Simulation summary

crystal  symmetry  system  method  atomic volume [Å3/atom]
WRu  Fd-3m  -  MACE-MPA-0 (machine-learned potential)  14.9
Cl2N2NiZn  Amm2, #38  pressure: 2 GPa  rev-vdW-DF2  14.6